DFT results

Within r2SCAN on r2SCAN+rVV10 geometries, a C atom (bonded to 3 C and La; one of 3 alike) of intact adsorbed La(iPrCp)3 on α-cristobalite SiO₂(101) slab with single (Q3) silanols at a coverage of 4.9 nm⁻² (coverage 0.61 per nm²) is found to have a ground-state q_Bader(C) of -0.14 e and a highest minus lowest initial-state C 1s core-level shift (CLS) among like atoms of 0.08 eV. A C atom (bonded to H and 2 C, and to Ta of the surface; C-C 1.47 to 1.57 Å, C-surface Ta 2.28 Å) of intact adsorbed MgCp2 on clean c-TaN(100) with a distorted structure (coverage 0.65 per nm²) was studied in r2SCAN on r2SCAN+rVV10 geometries (remark: the thin slab distorts; the surface is metastable, as it has a lower form; partly dissociated, with a bond stretched by over 18%), where its ground-state q_Bader(C) equals -0.23 e, its Bader charge of C with the core hole (hole charge included) equals -1.09 e and its adsorbate Bader electron gain in the core-hole state (overstates charge transfer) equals 0.66.